## amorphous gallium zinc oxide with an atomic Ga:Zn ratio of 1:1, O vacancy holding one H (charge 0; as H on metal; the missing O was bonded to 3 Ga; nearest metals Ga at 1.9 Å, Ga at 2.0 Å, Ga at 2.4 Å, Zn at 2.9 Å and Zn at 3.4 Å)
HSE06 on r2SCAN geometries results
remark: not checked against measurements; a learned potential made the glass; it may ionize in a larger cell; this form is never the stable one in HSE06
standard deviation of the whole ESR pattern from In, Ga and H hyperfine splittings: 152.8 mT
standard deviation of the whole ESR pattern from In, Ga and H hyperfine splittings (without the nucleus that adds most): 59.2 mT
participation ratio of the spin (as a share of a cell of about 160 atoms): 0.028

## amorphous InGaZnO4 with a low mass density of 5.53 g cm⁻³, O vacancy holding one H (charge 0; as H on metal; the missing O was bonded to 4 In; nearest metals In at 2.2 Å, In at 2.3 Å, In at 2.6 Å, In at 2.7 Å and Ga at 3.6 Å)
HSE06 on r2SCAN geometries results
remark: not checked against measurements; a learned potential made the glass; this form is never the stable one in HSE06
standard deviation of the whole ESR pattern from In, Ga and H hyperfine splittings: 684.9 mT
standard deviation of the whole ESR pattern from In, Ga and H hyperfine splittings (without the nucleus that adds most): 36.2 mT
participation ratio of the spin (as a share of a cell of about 170 atoms): 0.022

## amorphous mixed oxide of indium, gallium and zinc in the atomic proportions 2:1:3, O vacancy with one H 3.5 Å away (charge 0; as H on metal; the missing O was bonded to 1 Ga and 3 Zn; the metals nearest to the vacant site are Zn at 1.6 Å, Zn at 2.0 Å, Zn at 2.0 Å, Zn at 2.2 Å and Zn at 3.2 Å)
HSE06 on r2SCAN geometries results
remark: not checked against measurements; a learned potential made the glass; this form is never the stable one in HSE06
standard deviation of the whole ESR pattern from In, Ga and H hyperfine splittings: 19.1 mT
standard deviation of the whole ESR pattern from In, Ga and H hyperfine splittings (without the nucleus that adds most): 16.3 mT
participation ratio of the spin (as a share of a cell of about 160 atoms): 0.067

## amorphous mixed oxide of indium, gallium and zinc in the atomic proportions 1:4:1, O vacancy holding one H (charge 0; as H on metal; the missing O was bonded to 2 Ga; nearest metals Ga at 1.7 Å, Ga at 2.1 Å, Ga at 2.7 Å, Zn at 2.8 Å and Zn at 3.1 Å)
HSE06 on r2SCAN geometries results
remark: not checked against measurements; a learned potential made the glass; it may ionize in a larger cell; this form is never the stable one in HSE06
standard deviation of the whole ESR pattern from In, Ga and H hyperfine splittings: 71.2 mT
standard deviation of the whole ESR pattern from In, Ga and H hyperfine splittings (without the nucleus that adds most): 36.5 mT
participation ratio of the spin (as a share of a cell of about 170 atoms): 0.048